{"compound": "ordered In0.4Ga0.6As0.2Sb0.8", "space_group": "#44", "system": "neutral In on the Sb site (site 3 of 4), 30-atom cell, chemical potentials of the pure elements", "method": "HSE06", "remark": "doubtful: it includes the strain energy of another functional's geometry", "defect formation energy [eV]": 1.9}
{"compound": "Sc4Mg5Ca", "space_group": "#123", "system": "neutral Ca on the Mg site (site 3 of 3), 40-atom cell, chemical potentials of the pure elements", "method": "PBEsol", "defect formation energy [eV]": 1.0}
{"compound": "Ag4Pt2Cu3", "space_group": "#42", "method": "r²SCAN", "density [g/cm³]": 12.45, "mean distance to the nearest neighbour [Å]": 2.678, "lattice constant a [Å]": 3.896, "lattice constant b [Å]": 12.03, "lattice constant c [Å]": 11.52, "mean distance from Pt to its 12 nearest neighbours [Å]": 2.748}
{"compound": "Pt4La4Sr", "space_group": "#87", "system": "(100) facet, 9.5 Å thin film", "method": "r²SCAN", "surface energy [J/m2]": 0.7}
{"compound": "ordered Cd0.5Zn0.5Se0.5Te0.5", "space_group": "#1", "system": "neutral missing Zn atom (site 1 of 4), cell size N_atoms = 32", "method": "r2SCAN+D3(BJ)-ATM", "computed widest gap near the Fermi level [eV]": 1.008, "computed gap between filled and empty levels [eV]": 0.000}
{"compound": "Ta6Mg3O11", "space_group": "#164", "system": "substitutional Br impurity at the O site (next to 4 Ta), sublattice concentration 1/22", "method": "r²SCAN", "substitution energy [eV]": 7.8}
{"compound": "HfSeH2", "space_group": "#166", "method": "rev-vdW-DF2", "computed smallest direct gap [eV]": 1.039}
{"compound": "PtNi2F8", "space_group": "#12", "system": "(100) facet, 9.2 Å thin film", "method": "PBEsol", "remark": "not the ground state", "surface energy [J/m2]": 0.5}
{"compound": "gamma-In4Ag9", "system": "neutral Ag self-interstitial, cell size N_atoms = 52", "method": "SOGGA", "remark": "doubtful", "density of states within about 0.4 eV of the Fermi level [states/eV per atom]": 0.240}
{"compound": "ordered Mg0.4Cd0.2Zn0.4Se", "space_group": "#119", "system": "(100) facet, 6.2 Å thin film", "method": "HISS", "computed smallest direct gap [eV]": 3.090}
{"compound": "cubic SnBaO3", "space_group": "#221", "system": "substitutional Ca impurity at the Sn site, sublattice concentration 1/8", "method": "HSE06", "remark": "doubtful", "net spin moment of the cell [μB]": 0.500, "largest spin moment on one atom [μB]": 0.047}
{"compound": "Ga5Sr6N", "space_group": "#167", "system": "neutral missing Sr atom, 24-atom cell, chemical potentials of the pure elements", "method": "LDA", "remark": "doubtful: it includes the strain energy of another functional's geometry", "defect formation energy [eV]": 2.0}
{"compound": "AgPtPdIrO6", "space_group": "#146", "method": "LDA", "remark": "doubtful: it includes the strain energy of another functional's geometry", "energy of mixing from IrPt2AgO6 and IrPd2AgO6 in the R3 structure [meV/atom]": 8.406}
{"compound": "Al3Cu4", "space_group": "#160", "system": "(11-20) facet, 4.1 Å thin film", "method": "BLYP", "remark": "doubtful: it includes the strain energy of another functional's geometry", "surface energy [J/m2]": 0.8}
{"compound": "InAgP2Se6", "space_group": "#163", "system": "free-standing 2D crystal, 2L", "method": "HSE06+D3", "electron affinity [eV]": 4.3}
{"compound": "In12ScSr3", "space_group": "#123", "system": "neutral missing Sr atom (site 2 of 2), cell size N_atoms = 32", "method": "r²SCAN", "mean outward shift of the defect site's first shell of neighbours [Å]": -0.167, "largest shift of a host atom [Å]": 0.286}
{"compound": "CaCuBi", "space_group": "Pnma", "system": "neutral Cu vacancy, 24-atom cell", "method": "GAM", "computed gap between filled and empty levels [eV]": 0.000}
{"compound": "theta-MnN", "space_group": "#139", "system": "substitutional vanadium impurity at the Mn site, sublattice concentration 1/16", "method": "PBEsol", "substitution energy [eV]": -1.4}
{"compound": "Al2Co3Ag3", "space_group": "#6", "method": "HSEsol", "computed band gap [eV]": 0.0}
{"compound": "AgV4S8", "space_group": "#119", "system": "(001) facet, 4.8 Å thin film", "method": "r²SCAN", "computed band gap [eV]": 0.0}
{"compound": "Al2InPSb2", "space_group": "#156", "system": "(11-20) facet, 6.4 Å thin film", "method": "MS-B86bl", "ionization energy [eV]": 5.0}
{"compound": "Ce2S3O", "space_group": "#224", "method": "r²SCAN", "energy of formation [eV/atom]": -2.2}
{"compound": "LuPo", "space_group": "#225", "system": "(110) facet, 8.7 Å thin film", "method": "HSE06", "density of states within about 0.2 eV of the Fermi level [states/eV per atom]": 0.900}
{"compound": "Ir3Cr2B5", "space_group": "#44", "method": "r²SCAN", "lattice constant a [Å]": 2.824, "lattice constant b [Å]": 15.27, "lattice constant c [Å]": 4.566}